Calculated properties

Σ11(332)[1-10] symmetric tilt GB in fcc Cu; r2SCAN; minimum Cu-Cu distance 2.35 angstrom
reaction MoO2(acac)2(g) + 15/16 (CH3)3CNH2(g) → Mo(s) + 19/8 CH3CCC(CH3)O(g) + 15/16 CH3CN(g) + 29/8 H2O(g), acac: acetylacetonate; ωB97M-V with measured sublimation enthalpies (remark: this method missed its lab check); enthalpy change of the reaction at 298 K 5.95 eV
a free-standing (-111) film of 5 cation layers cut from monoclinic (P21/c) HfO2, with 1 × (O added as a peroxide) on each face per 44 Å² cell; r2SCAN+rVV10 (remark: not checked against measurements); average nearest-neighbour bond length in cation plane 1 counted inwards from the surface (mean of upper and lower faces) 2.110 angstrom; average nearest-neighbour bond length in cation plane 2 counted inwards from the surface (mean of upper and lower faces) 2.126 angstrom; average nearest-neighbour bond length in cation plane 3 counted inwards from the surface (mean of upper and lower faces) 2.124 angstrom
clean GaAs(110), surface As atom (bonded to 3 Ga, and to Hf of the adsorbate; 0.3 Å below the adsorbate-free surface's top heavy atom; one of 2 alike) beside the adsorbed product of the step Hf(NMe2)4 → Hf(NMe2)3* + NMe2*, coverage 0.74 per nm²; r2SCAN ΔSCF on r2SCAN+rVV10 geometries (remark: its lab check passed, but had no case like this; the product may have lower forms); XPS chemical shift of As 3d5/2 from the substrate component -0.04 eV; As 3d5/2 XPS shift due to initial-state effects, measured from the substrate's own peak -0.20 eV; As 3d5/2 final-state shift vs. the substrate line 0.16 eV
amorphous Al2O3 with 7.2 OH per nm², reaction FC6H4NH2* → FC6H4NH2 at a full inhibitor layer of FC6H4NH2 (bound by FC6H4NH2 + OH* → C6H5NF* + H2O; 3.6 per nm²), 1.11 nm² cell; rev-vdW-DF2//r2SCAN+rVV10 (remark: r2SCAN+rVV10 missed its lab check on layers' densities and losses; one patch of a glass that a learned potential made; the slab has a lower form); energy change of reaction, with the gaseous product released from the surface 1.23 eV
interstitial oxygen in amorphous InGaZnO4, at a site where it rests at charge 0 as a peroxide ion, with O bonded to Ga at 1.91 Å, In at 2.13 Å, and O bonded to In at 2.19 Å, In at 2.33 Å; HSE06 (remark: a learned potential made the glass; not checked against measurements, and a related check on crystals missed; one site in one model; includes a lasting rearrangement of the glass); (0/2−) defect level above the top of the valence band 1.57 eV
C11b MoSi2(110) / 4 atomic planes of bcc Mo(110) / C11b MoSi2(110) junction, listed from the bottom up, matched at 4:10:4 surface cells, strained by up to 0.9%, each crystal's close-packed rows turned from the last one's by 4° then 4°; LAK + Landauer transport (remark: the same calculation in r2SCAN missed its lab check on sharp joins of pure metals; an idealized interface; sensitive to the cell, as the crystal has few channels); specific resistance 22.2 fΩ m²; mean probability of electron backscattering at the interface 69.8 %; conductance per area from the Landauer formula 0.03139 ×10¹⁵ S/m²
bare (110) face of tungsten, reaction HfCp(OMe)3 → Hf(C5H5)(OMe)2* + OMe* (HfCp(OMe)3 = (cyclopentadienyl)trimethoxohafnium) at a full inhibitor layer of (dimethylamino)trimethylsilane (bound by SiMe3(NMe2) → SiC5H14N* + ½ H2; 2.0 per nm²), 1.48 nm² cell; optB88-vdW//r2SCAN+rVV10 (remark: not checked against measurements; a product has no bond to the surface, and might desorb; the inhibitors move aside, over an unknown barrier); energy change of reaction from isolated reactants to adsorbed products 0.51 eV
aqueous HF + Hf(OH)3(NHHf(OH)3) reaction that gives Hf(OH)3(NH2) + HfF(OH)3, undissociated molecules at 1 mol/L in pure water, no explicit solvent; ωB97M-V/C-PCM//B3LYP-D4 (remark: checked against only a few measurements); free energy of reaction ΔGr (T = 25 °C) -88.2 kJ/mol
amorphous Si2N2O surface with 1.7 NH2/nm², 3.4 OH/nm² and 3.4 NH/nm², etch step (*NH)2(*O)SiF + HF(g) + H2O(g) → (*NH)(*O)SiF2 + *NH2 + H2O(g) (HF breaking the Si-N back bond, with H2O as the proton's relay), at the Si that starts bonded to F at 1.59, O at 1.64, N at 1.69 and N at 1.71 Å, whose 1.71 Å bond breaks, 1.18 nm² cell; r2SCAN+rVV10 (remark: one patch of a glass that a learned potential made; one site of one small amorphous model; the surface is metastable, as it has a lower form); partial atomic charge (Hirshfeld) of the reacting Si in the transition structure 0.51 e; partial atomic charge (Hirshfeld) of the reacting F in the transition structure -0.22 e; partial atomic charge (Hirshfeld) of the reacting O in the transition structure -0.13 e
amorphous Ga-Zn oxide (Ga:Zn = 5:1), Ga atom (bonded to 5 O; 3.51 Å from the defect) at an O vacancy holding one H (charge +1; as H on metal; the missing O was bonded to 3 Ga; nearest metals Ga at 1.8 Å, Ga at 2.2 Å, Ga at 2.4 Å, Ga at 3.3 Å and Ga at 3.5 Å); r2SCAN (remark: such values missed their lab check; a learned potential made the glass; the sign means little, as η is near 1); ⁷¹Ga C_Q -8.4 MHz; electric-field-gradient (EFG) asymmetry η 0.94
gaseous MoOCl4, 10 Pa in 100 Pa of N2; unimolecular rate theory on CCSD(T)//PBE0-D3(BJ) (remark: the same calculation in ωB97M-V missed its lab check on main-group rates); log10 of the upper limit to the total single-step unimolecular decomposition rate in s⁻¹ at 100 °C -9.7; log10 of the upper limit to the total single-step unimolecular decomposition rate in s⁻¹ at 200 °C -4.7; log10 of the upper limit to the total single-step unimolecular decomposition rate in s⁻¹ at 300 °C -1.6; log10 of the upper limit to the total single-step unimolecular decomposition rate in s⁻¹ at 400 °C 0.4; conservative (lower-bound) decomposition temperature, total one-step unimolecular rate of 0.01 s⁻¹ 285 °C
amorphous phase of In-Ga-Zn-O with 1:3:2 cation stoichiometry, In atom (neighbours O at 2.11, 2.15, 2.15, 2.19 and 2.25 Å; H at 2.17 Å; nearest metal Ga at 2.99 Å; 2.17 Å from the defect) at interstitial H (charge 0; as H on metal; nearest metals Zn at 1.9 Å, In at 2.2 Å, Ga at 2.2 Å, Ga at 3.1 Å and Ga at 3.3 Å); r2SCAN (remark: a learned potential made the glass; the structure isn't a minimum in HSE06; this form is never the stable one in HSE06); integrated s spin density within the atom's PAW sphere -0.008 electrons; np↑ − np↓ within the atomic PAW sphere -0.006 electrons; atomic d spin population ρd within the PAW radius 0.004 electrons
Ir(111)-(2×2)-O (θ = 1/4, fcc sites), S atom (bonded to H and C, and to Ir of the surface; donating an H bond to O) of intact adsorbed BuSH, coverage 0.98 per nm²; r2SCAN on r2SCAN+rVV10 geometries; ground-state q_Bader(S) 0.11 e; Bader charge on core-ionised S, counting the hole's positive charge -0.08 e; extra electrons in the adsorbate's Bader volumes with the core hole relative to the ground state (overestimate of charge transfer) 0.63
a parallel bilayer of H-MoTe2 in AbA AbA stacking, at -4% biaxial strain, sites lettered from the bottom, anions in capitals; LDA (remark: not checked against measurements); energy relative to AbA BcB stacking 72.08 meV per unit cell; vertical distance between the nearest atomic planes of adjacent layers 4.210 angstrom
gaseous methyl isocyanide (CNMe), C atom (bonded to N), isolated molecule; r2SCAN ΔSCF on r2SCAN+rVV10 geometries; C 1s ionization potential (IP, relative to vacuum, aligned to one experimental line) 292.26 eV; C 1s XPS peak shift in binding energy, referenced to C with 4 bonded H neighbours in CH4 vapour 1.42 eV; C 1s binding-energy shift excluding final-state relaxation, relative to C coordinated to 4 H in gaseous CH4 1.39 eV; final-state contribution to the C 1s core-level shift relative to C bonded to 4 H in gas-phase CH4 0.03 eV